Simulation summary

At the DFT-r2SCAN level, the (001) surface plane of ThCr2Si2-type SrCo2Si2 (I4/mmm) (Si-terminated, with 2 Co beneath and, on the other side, Sr-terminated, with Si beneath) shows a mean surface energy of 1.22 J/m² and a mean tensile surface stress averaged over directions of 0.6 N/m.

At the r2SCAN+rVV10 level, the (111) surface plane of La3GaO (Pm-3m) (O-terminated, with La3Ga beneath and, on the other side, La3Ga-terminated, with O beneath) shows a mean surface energy of 1.21 J/m² and a mean tensile surface stress averaged over directions of 0.6 N/m.

At the r2SCAN+rVV10 level, the (100) surface plane of CuIn3As2Se2 (P-4m2) (CuInAsSe-terminated, with In2AsSe beneath and, on the other side, In2AsSe-terminated, with CuInAsSe beneath) shows a mean surface energy of 0.67 J/m² and a mean tensile surface stress averaged over directions of 0.4 N/m.

According to DFT-r2SCAN, the (110) surface plane of La2Pd4Pt2B (I4/mmm) (Pd2Pt2B-terminated, with Pd beneath and, on the other side, Pd-terminated, with 2 La beneath) has a mean surface energy of 1.34 J/m² and a mean tensile surface stress averaged over directions of 2.7 N/m.